Computed values

compound, system, method, remark, result
bare tungsten(110), "reaction [C2H5O]* + HfI4 → I* + [C2H5O]HfI3 at a full inhibitor layer of ethanol (bound by EtOH → C2H5O* + ½ H2; 6.7 per nm²), less one molecule per cell,, 1.48 nm² cell, gas at 10 Pa", transition-state theory on rev-vdW-DF2//r²SCAN+rVV10, "not checked against measurements; from a constrained structure, not a true saddle; the reference layer relaxed to a lower form; the separated products may be too high; the top may be a constrained point on the way into the layer; with estimated vibrations", "log10 of the net rate per site in s⁻¹, ignoring competing reactions (250 °C) -16.9; log10 of the net rate per site in s⁻¹, ignoring competing reactions (350 °C) -14.5"
amorphous HfO2 with 6.7×10¹⁴ OH/cm², "reaction Hf(NO3)4 → Hf(NO3)3* + NO3* at a full inhibitor layer of acetic acid (bound by AcOH + OH* → C2H3O2* + H2O; 6.7 per nm²), less one molecule per cell,, 1.19 nm² cell, gas at 10 Pa", transition-state theory on rev-vdW-DF2//r²SCAN+rVV10, "not checked against measurements; an unconfirmed saddle; one patch of a glass that a learned potential made; the product can fall back, so it assumes a further step that takes 1 s; with estimated vibrations", "log10 of the net rate per site in s⁻¹, ignoring competing reactions (150 °C) -17.7; log10 of the net rate per site in s⁻¹, ignoring competing reactions (250 °C) -17.4; log10 of the net rate per site in s⁻¹, ignoring competing reactions (350 °C) -17.2"